At the derived from the RPA on the volume (on r2SCAN's orbitals) level, AgCuCdSiTe4 (I-4) shows a ρ_RPA of 5.81 g cm⁻³.